First-principles data

| formula | case | functional | remark | result |
|---|---|---|---|---|
| amorphous InGaZnO4 | O atom (neighbours Ga at 1.91 Å (which has 5 O), Zn at 2.01 Å (4 O), In at 2.18 Å (6 O); 2.69 Å from the defect) at an O vacancy with one H 2.7 Å away (charge 0; as H on metal; the missing O was bonded to 1 In, 1 Ga and 1 Zn; the metals nearest to the vacant site are In at 2.0 Å, Zn at 2.1 Å, Zn at 2.3 Å, Zn at 3.1 Å and In at 3.2 Å) | HSE06 on r2SCAN geometries | not checked against measurements; a learned potential made the glass; the structure isn't a minimum in HSE06; it may ionize in a larger cell; this form is never the stable one in HSE06 | contact hyperfine parameter for O-17 -99.0 MHz; principal ¹⁷O hyperfine coupling constant of smallest magnitude -91.0 MHz; ¹⁷O hyperfine principal value (intermediate in magnitude) -91.0 MHz; largest-magnitude ¹⁷O A-tensor principal component -116 MHz |
| second transition state (TS2) in the mechanism by which HCl cleaves the Ge–Se bond of GeH2(OH)-SeGeH3 (a cluster representing GeSe) in water | 3 further explicit waters, etchant at 1 mol/L, its parts already together, associative path; at this point: Ge-Se breaks | B3LYP-D4/C-PCM | - | Ge–Se distance to the leaving group 3.717 Å; magnitude of the unstable-mode frequency 46 cm^-1 |
| the gas-phase oxidative addition Pt(CH3)2(CO)2 + HBr → PtH(CH3)2Br(CO)2 | - | PW6B95-D3(BJ)//ωB97X-D3(BJ) | the same calculation in ωB97M-V missed its lab check on transition metals' reaction enthalpies; the path may end in a higher isomer of the product | H(products) − H(reactants) at 298 K 5.4 kJ/mol |
| MoOBr(ads) → MoBr(ads) + O(ads) on Si-terminated Mo3Si(110) at an O precoverage of 8.9 nm⁻² | 1.35 nm² cell | rev-vdW-DF2 | this method missed its lab check on clean surfaces' barriers; the surface itself rearranges; the layer rearranges into a lower form than its reference; the layer has a lower arrangement that the search missed; the layer rearranges into a higher form than its reference, and a lower one may exist | reverse activation barrier from the separately adsorbed products 0.83 eV |
| bare tetragonal SrTiO3(001), TiO2-ended | ordered monolayer of the phosphonic acid C18H39O3P (R-PO(OH)2 → RPO3H* + H*, R = octadecyl, H* on a surface anion), 4.95 molecules per nm², 3 per cell | optB88-vdW on rev-vdW-DF2 geometries | this kind of calculation missed its lab check; such changes were mostly too negative | ΔΦ (vacuum level shift, no band bending) -0.84 eV |
| reaction Al(CH3CH(CH2)CH3)3* → Al(CH3CH(CH2)CH3)2* + CH3CH(CH2)CH3* on Al-terminated RuAl(100) precovered with 1.9 acac per nm² | 1.61 nm² cell, acac: acetylacetonate | harmonic transition-state theory on rev-vdW-DF2 | this method missed its lab check on clean surfaces' barriers; the barrier may be too high, as the path starts above the reactants' lowest state; only an estimate, as no saddle converged; may be too fast, as any rise to the separated fragments isn't counted | lg(k_fwd/s⁻¹) at 200 °C 1.3; lg(k_fwd/s⁻¹) at 300 °C 3.2; lg(k_fwd/s⁻¹) at 400 °C 4.6 |
| Si(110), with one H on each top Si atom | etch step (*Si)(*SiH)2Si(CH3) + HCl(g) → (*Si)(*SiH)SiCl(CH3) + *SiH2 (HCl breaking the Si-Si chain bond), 1.25 nm² cell | RPBE//r2SCAN+rVV10 | not checked against measurements | initial-state adsorption energy E_ad (negative for binding) 0.03 eV; E_rxn (product minus isolated reactants) 1.74 eV; ΔE_r for the best of the sites examined (separated reactants to product) 1.50 eV |
| α-cristobalite SiO2(101) surface with 4.9 single silanol groups per nm² | C atom (in C10H10O3Y; bonded to H, 2 C and Y; C-C 1.40 Å, C-Y 2.64 Å) of the adsorbed product of the step O-Y(C5H5)2* + O3 → O-Y(C5H5)(C5H5O3)* (earlier: YCp3 binds at O-H and loses Cp as CpH), coverage 0.61 per nm² | PBEsol ΔSCF on r2SCAN+rVV10 geometries | its lab check passed, but had no case like this; the product may have lower forms | C 1s BE (vs. E_vac of the adsorbate-free surface, one-point calibration to experiment) 290.27 eV |
| amorphous In-Ga-Zn oxide (In:Ga:Zn = 2:1:2) | O atom (neighbours Ga at 1.81 Å (which has 4 O), Zn at 2.01 Å (3 O), In at 2.43 Å (6 O), In at 2.51 Å (6 O); 3.15 Å from the defect) at an O vacancy (charge 0; the missing O was bonded to 3 In and 1 Zn; nearest metals In at 1.7 Å, Zn at 1.8 Å, In at 2.1 Å, In at 2.6 Å and Zn at 3.5 Å) | r2SCAN ΔSCF | not checked against measurements; a learned potential made the glass | O 1s XPS binding energy shift vs. the mean over O atoms in the defect-free film 0.18 eV |
| 4H-SiC | As substituting for Si next to vanadium substituting for Si, 4H polytype, charge +1, spin 1/2, on the hexagonal site of Si and the quasi-cubic site of Si, about Cs symmetry, nucleus: V with 4 C at 1.94 to 2.02 Å, part of the defect and with the most spin | DD-PBE0 on HSE06 geometries | not checked against measurements | quadrupole coupling constant e²qQ/h for ⁵¹V 6.90 MHz |
| transition state in the aqueous cleavage of the Ge-Si bond of Ge(OH)-Si at a corner of a ten-atom cage cut from silicon and capped with H, as on a (111) face, with Si elsewhere (a cluster model of SiGe) by water | 3 further explicit waters, in pure water, direct path with no adduct; at this point: Ge-O forms, Ge-Si breaks and H transfer | ωB97M-V/SMD//B3LYP-D4 | - | Ge(central)–Si(leaving) Wiberg index 0.04; IAO net charge q(Ge) of the central atom 0.84 e; IAO charge on the leaving Si -0.31 e; Wiberg bond order of the Ge–O bond being formed 0.61 |
| amorphous Al2O3 on amorphous InGa3Zn2O8 | O atom (bonded to 3 Al at 1.80 to 2.06 Å; 5.1 Å from the defect's centre; 3.2 Å into the amorphous Al2O3 from the interface) at an O vacancy (charge 0; 1.2 Å into the amorphous Al2O3 from the interface) in a stack | HSE06 ΔSCF | atoms' shifts narrowly missed their lab check; one small model of the interface; includes a wider rearrangement of the stack; atoms move off their sites | O 1s core-level shift with respect to the mean binding energy in the interior of a-Al2O3 without the defect -0.03 eV |